Computed values

Within AMSET without the carriers' screening of phonons (r2SCAN's bands fitted to HSE06's, with spin-orbit coupling), Sr2AuSb (space group Fm-3m) (temperature: 300, bands: hse06, carriers: electrons, doping: 19) is found to have an electron mobility at 300 K (AMSET) of 395 cm²/Vs, an electron drift mobility along the second-best axis at T = 300 K from AMSET of 395 cm²/Vs, a POP share of the total electron scattering rate at 300 K (pure crystal) of 93 %, a polar optical phonon scattering rate of electrons in the pure crystal at 300 K of 20.7 per ps, an AMSET carrier mobility at an n-type doping level of 10¹⁹ cm⁻³ and T = 300 K of 285 cm²/Vs and an electrical conductivity at an electron concentration of 10¹⁹ cm⁻³ and 300 K (AMSET) of 456 S/cm.
Within r2SCAN meta-GGA, Fe2Ni3Pt3 (space group Im-3m) is found to have a bulk modulus B_0 of 224 GPa.
Ag2Mg2CdTe4 (space group P-3m1) (temperature: 300) was studied in self-consistent phonons (a learned potential corrected by r2SCAN+rVV10, on DFT's structure as the potential relaxed it when warm), where its lowest static mode wavenumber in the superlattice at 300 K from SCPH using an r2SCAN-corrected machine-learned force field equals 9 cm⁻¹, its lowest cell-doubling ω_static (SCPH, 300 K, r2SCAN-corrected MLP) equals 9 cm⁻¹, its static ω(Γ) of the lowest optical branch at T = 300 K (SCPH, ML potential corrected to r2SCAN) equals 31 cm⁻¹, its static frequency of the softest zone-centre optic mode, when that mode is polar, from SCPH at 300 K using an r²SCAN-corrected interatomic potential equals 31 cm⁻¹, its SCPH anharmonicity parameter σ at T = 300 K with an interatomic potential corrected to the r2SCAN+rVV10 level equals 0.39 and its SCPH atomic volume at 300 K using an r2SCAN-corrected potential equals 26.24 A^3/atom.
RbZnF3 (space group Pm-3m) (temperature: 300) was studied in Boltzmann equation in PET-MAD, on a structure that the potential relaxed and DFT didn't, where its directionally averaged lattice contribution to the thermal conductivity at 300 K (MLFF + BTE) equals 3.68 W/(m K), its lattice thermal conductivity along the most conductive direction at 300 K from the Boltzmann transport equation with a machine-learned potential equals 3.68 W/(m K), its min. principal κ_L (300 K, BTE, MLIP) equals 3.68 W/(m K), its max-to-min anisotropy ratio of the phonon thermal conductivity at 300 K from BTE calculations with a machine-learned force field equals 1.00, its isotropic average of κ_l at 300 K in the absence of isotopic disorder (MLFF-based Boltzmann transport calculation) equals 3.70 W/(m K) and its average phonon linewidth as a percentage of frequency at 300 K from a BTE calculation with a machine learning potential (MLP) equals 4.30 %.